When an In dangling bond (backed by two P and one O) with added OH near the interface of HfO2 on In-terminated InP(001) (interface 2: InP(001)/HfO2, lower InP face, cation termination, 1.0 Å into InP) is calculated with HISS (remark: one site in one model; the site was built around H, so may be tight; a lower structure may be missing; the passivant also bonds to other atoms; its depth differs with its charge; not checked against measurements), the energy of the passivation reaction with O2 and H2 molecules as atom reservoirs, Fermi level at the mid-gap of InP, exothermic < 0 is -2.21 eV and the reaction energy of passivation by H2O with 1/2 H2 released (negative if exothermic), E_F at mid-gap of InP is 0.55 eV.

When a Si dangling bond (backed by three C) with added OH near the interface of Al2O3 on 4H-SiC(0001) (depth 0.9 Å in the 4H-SiC, Al2O3 on Si-face (0001), interface 1) is calculated with HSE06 (remark: one site in one model; the site was built around H, so may be tight; a lower structure may be missing; the passivant also bonds to other atoms; its depth differs with its charge; not checked against measurements), the passivation reaction energy (negative if exothermic) exchanging atoms with O2 molecules and H2 molecules (Fermi level at mid-gap of 4H-SiC) is -4.47 eV and the ΔE_pass for H2O → 1/2 H2 passivation (exothermic < 0), E_F at midgap of 4H-SiC is -1.86 eV.

When a Si dangling bond (backed by two Si and one O) with added OH near the interface of HfSiO4 on Si(001) (0.7 Å into the Si from interface 1, the upper (001) face of Si against HfSiO4) is calculated with HISS (remark: one site in one model; the site was built around H, so may be tight; a lower structure may be missing; not checked against measurements), the passivation reaction energy (negative if exothermic) exchanging atoms with O2 molecules and H2 molecules at a Fermi level at mid-gap of Si is -4.79 eV and the passivation energy with H2O, releasing 1/2 H2 (negative if exothermic, Fermi level at Si midgap) is -2.04 eV.